At the harmonic transition-state theory on optB88-vdW//rev-vdW-DF2 level, the reaction Rh(acac)3* → Rh(acac)2* + acac* on Rh(211) precovered with 0.6 CH3 per nm² (1.78 nm² cell, acac: acetylacetonate) (remark: the same calculation in rev-vdW-DF2 missed its lab check on clean surfaces' barriers; any barrier to entering the layer is left out; DFT didn't follow the whole path; may be too fast, as any rise to the separated fragments isn't counted) shows a log10(reaction probability per collision from the gas) at 300 °C, site blocking by the layer ignored of 0.0.
According to harmonic transition-state theory on rev-vdW-DF2, oxygen loss from adsorbed HCHO (HCHO* → CH2* + O*) on the Ru(0001) slab carrying 1.9 preadsorbed C5H4Me groups per nm² (supercell area of 1.59 nm²) (remark: this method missed its lab check on clean surfaces' barriers; any barrier to entering the layer is left out) has a log10(reaction probability per collision from the gas) at 300 °C, site blocking by the layer ignored of 0.0.
At the harmonic transition-state theory on optB88-vdW//rev-vdW-DF2 level, the reaction Ni(tmeda)Cl2* → Ni(CH3N(CH2)CH2CH2N(CH3)CH3)Cl2* + H* on Ni/Si-terminated NiSi(111) precovered with 2.6 H per nm² (1.54 nm² cell, tmeda: tetramethylethylenediamine) (remark: the same calculation in rev-vdW-DF2 missed its lab check on clean surfaces' barriers; only an estimate, as no saddle converged; may be too fast, as any rise to the separated fragments isn't counted) shows a log10(reaction probability per collision from the gas) at 300 °C, site blocking by the layer ignored of -6.7.
According to harmonic transition-state theory on r2SCAN+rVV10//rev-vdW-DF2, the elementary step CH3OH(ad) → CH3O(ad) + H(ad) on acac-modified Mo(110) (ligand density 2.3 nm⁻²) (1.75 nm² cell, acac: acetylacetonate) (remark: the same calculation in rev-vdW-DF2 missed its lab check on clean surfaces' barriers; the layer has a lower arrangement that the search missed; the barrier may be too high, as the path starts above the reactants' lowest state; any barrier to entering the layer is left out) has a log10(reaction probability per collision from the gas) at 300 °C, site blocking by the layer ignored of 0.0.
According to harmonic transition-state theory on RPBE//rev-vdW-DF2, the reaction CO2* → CO* + O* on Ir(211) precovered with 7.3 CO per nm² (supercell area of 1.09 nm²) (remark: the layer has a lower arrangement that the search missed; the barrier may be too high, as the path starts above the reactants' lowest state; counts from the reactant's rearranged layer) has a log10(reaction probability per collision from the gas) at 300 °C, site blocking by the layer ignored of -17.4.
According to harmonic transition-state theory on rev-vdW-DF2, the reaction Cu(hfac)(cod)* → Cu(cyclo[CCH2CH2CHCHCH2CH2CH])(hfac)* + H* on Al-terminated θ-CuAl2(001) precovered with 13.7 H per nm² (1.83 nm² cell, cod: 1,5-cyclooctadiene, hfac: hexafluoroacetylacetonate) (remark: this method missed its lab check on clean surfaces' barriers; the barrier may be too high, as the path starts above the reactants' lowest state; the surface itself rearranges; the layer rearranges into a higher form than its reference, and a lower one may exist; may include a further rebuilding of the surface; a lower path, on which other bonds change too, may exist; any barrier to entering the layer is left out; may be too fast, as any rise to the separated fragments isn't counted) has a log10(reaction probability per collision from the gas) at 300 °C, site blocking by the layer ignored of -2.9.
At the harmonic transition-state theory on RPBE//rev-vdW-DF2 level, the reaction Co(tmeda)Cl2* → CoCl2* + tmeda* on Co/Si-terminated CoSi(100) precovered with 14.1 Si per nm² (1.56 nm² cell, tmeda: tetramethylethylenediamine) (remark: the surface itself rearranges; a lower path, on which other bonds change too, may exist; only an estimate, as no saddle converged; may be too fast, as any rise to the separated fragments isn't counted; further bonds break past the saddle) shows a log10 of the reaction probability per gas-surface collision at 300 °C of -9.4.
At the harmonic transition-state theory on rev-vdW-DF2 level, the reaction Mo((CH3)3CN)2(N(CH3)2)2* → Mo((CH3)3CN)2(N(CH3)2)* + N(CH3)2* on Si-terminated tetragonal MoSi2(112) precovered with 19.4 Mo per nm² (supercell area of 1.65 nm²) (remark: this method missed its lab check on clean surfaces' barriers; no saddle, as the path falls straight to the products; may be too fast, as any rise to the separated fragments isn't counted) shows a log10 of the reaction probability per gas-surface collision at 300 °C of 0.0.
At the harmonic transition-state theory on r2SCAN+rVV10//rev-vdW-DF2 level, the reaction Si2Cl6* → SiCl2SiCl3* + Cl* on Si-terminated NbSi2(10-12) precovered with 5.2 Br per nm² (1.53 nm² cell) (remark: the same calculation in rev-vdW-DF2 missed its lab check on clean surfaces' barriers; DFT didn't follow the whole path; may be too fast, as any rise to the separated fragments isn't counted) shows a log10(reaction probability per collision from the gas) at 300 °C, site blocking by the layer ignored of -9.8.
According to harmonic transition-state theory on optB88-vdW//rev-vdW-DF2, dissociation of adsorbed SiH2Cl2 into SiHCl2* and H* on Si-terminated CoSi2(111) bearing 3.4 acetylacetonate per nm² (1.49 nm² cell, acac: acetylacetonate) (remark: the same calculation in rev-vdW-DF2 missed its lab check on clean surfaces' barriers; the layer has a lower arrangement that the search missed; the surface itself rearranges; counts from the reactant's rearranged layer; the top may be too high, as its layer is in a higher form than the reactant's) has a log10(reaction probability per collision from the gas) at 300 °C, site blocking by the layer ignored of -5.5.
At the harmonic transition-state theory on optB88-vdW//rev-vdW-DF2 level, transfer of a CH3CH(CH2)CH3 ligand from adsorbed Al(CH3CH(CH2)CH3)2(EtCp) to the Al-terminated Ni2Al3(10-11) surface, leaving Al(CH3CH(CH2)CH3)(EtCp)* (remark: the same calculation in rev-vdW-DF2 missed its lab check on barriers; the barrier may be too low, as DFT didn't follow the whole path) shows a log10 of the reaction probability per gas-surface collision at 300 °C of 0.0.
At the harmonic transition-state theory on r2SCAN+rVV10//rev-vdW-DF2 level, the reaction Ru(CO)4* → Ru(CO)3* + CO* on Ru/Si-terminated CsCl-type RuSi(110) precovered with 16.5 Ru per nm² (supercell area of 0.97 nm²) (remark: the same calculation in rev-vdW-DF2 missed its lab check on clean surfaces' barriers; the program warned about an electronic state; may be too fast, as any rise to the separated fragments isn't counted) shows a log10 of the reaction probability per gas-surface collision at 300 °C of 0.0.
According to harmonic transition-state theory on RPBE//rev-vdW-DF2, SiH2Cl2* → SiHCl2* + H* on O-precovered, Si-terminated Mo3Si(110) (17.0 O/nm²) (supercell area of 1.35 nm²) (remark: the layer has a lower arrangement that the search missed; the barrier may be too high, as the path starts above the reactants' lowest state; the surface itself rearranges; counts from the reactant's rearranged layer; the top may be too high, as its layer is in a higher form than the reactant's; the search may have missed a lower arrangement of the layer; may include a further rebuilding of the surface) has a log10(reaction probability per collision from the gas) at 300 °C, site blocking by the layer ignored of -70.0.
At the harmonic transition-state theory on optB88-vdW//rev-vdW-DF2 level, the reaction RuCl4* → RuCl3* + Cl* on Al-terminated RuAl(100) precovered with 2.8 CH3CH(CH2)CH3 per nm² (supercell area of 1.07 nm²) (remark: the same calculation in rev-vdW-DF2 missed its lab check on clean surfaces' barriers; may be too fast, as any rise to the separated fragments isn't counted) shows a log10(reaction probability per collision from the gas) at 300 °C, site blocking by the layer ignored of 0.0.
According to harmonic transition-state theory on optB88-vdW//rev-vdW-DF2, SiH3Cl* → SiH2Cl* + H* on Si-terminated C54-TiSi2(111) with preadsorbed CH3 at 10.3 nm⁻² (supercell area of 1.36 nm²) (remark: the same calculation in rev-vdW-DF2 missed its lab check on clean surfaces' barriers; the layer has a lower arrangement that the search missed; the surface itself rearranges; counts from the reactant's rearranged layer; the top may be too high, as its layer is in a higher form than the reactant's; may include a further rebuilding of the surface; the barrier may be too low, as DFT didn't follow the whole path) has a log10(reaction probability per collision from the gas) at 300 °C, site blocking by the layer ignored of -20.1.
According to harmonic transition-state theory on RPBE//rev-vdW-DF2, the reaction NiCp(NO)* → Ni(cyclo[CCHCHCHCH])(NO)* + H* on Al/Ni-terminated NiAl(110) precovered with 10.7 H per nm² (supercell area of 0.94 nm²) (remark: the barrier may be too high, as the path starts above the reactants' lowest state; the layer rearranges into a higher form than its reference, and a lower one may exist; may be too fast, as any rise to the separated fragments isn't counted) has a log10(reaction probability per collision from the gas) at 300 °C, site blocking by the layer ignored of -23.5.
According to harmonic transition-state theory on RPBE//rev-vdW-DF2, the surface reaction WF6_ad → WF5_ad + F_ad on Si-terminated WSi2(112) (tetragonal phase) in the presence of 7.2 coadsorbed H per nm² (supercell area of 1.24 nm²) (remark: the layer rearranges into a higher form than its reference, and a lower one may exist; any barrier to entering the layer is left out; only an estimate, as no saddle converged; may be too fast, as any rise to the separated fragments isn't counted) has a log10(reaction probability per collision from the gas) at 300 °C, site blocking by the layer ignored of -9.7.
At the harmonic transition-state theory on optB88-vdW//rev-vdW-DF2 level, the reaction Pt(CH3)2(CO)2* → Pt(CH2)(CH3)(CO)2* + H* on Si-terminated PtSi(011) (axes b < a < c) precovered with 17.7 Pt per nm² (1.58 nm² cell) (remark: the same calculation in rev-vdW-DF2 missed its lab check on clean surfaces' barriers; the surface itself rearranges; only an estimate, as no saddle converged; may be too fast, as any rise to the separated fragments isn't counted) shows a log10 of the reaction probability per gas-surface collision at 300 °C of 0.0.
According to harmonic transition-state theory on rev-vdW-DF2, the reaction SiH3N(CH3)2* → N(CH3)2* + SiH3* on Si-terminated TaSi2(10-12) precovered with 7.9 Cl per nm² (1.53 nm² cell) (remark: this method missed its lab check on clean surfaces' barriers; the layer has a lower arrangement that the search missed; the surface itself rearranges; the layer rearranges into a higher form than its reference, and a lower one may exist; may include a further rebuilding of the surface; any barrier to entering the layer is left out; may be too fast, as any rise to the separated fragments isn't counted) has a log10(reaction probability per collision from the gas) at 300 °C, site blocking by the layer ignored of -6.3.
According to harmonic transition-state theory on RPBE//rev-vdW-DF2, the reaction Sc(acac)3* → Sc(CH3C(O)CHC(CH2)O)(acac)2* + H* on Al/Sc-terminated Al3Sc(111) precovered with 10.3 Sc per nm² (2.03 nm² cell, acac: acetylacetonate) (remark: the surface itself rearranges; may be too fast, as any rise to the separated fragments isn't counted) has a log10 of the reaction probability per gas-surface collision at 300 °C of 0.0.
According to harmonic transition-state theory on RPBE//rev-vdW-DF2, the reaction AlH(CH3)2* → AlH(CH3)* + CH3* on Al/Ir-terminated IrAl(110) precovered with 3.9 Al per nm² (1.02 nm² cell) (remark: the saddle is mainly another motion than the bond's breaking) has a log10 of the reaction probability per gas-surface collision at 300 °C of -0.1.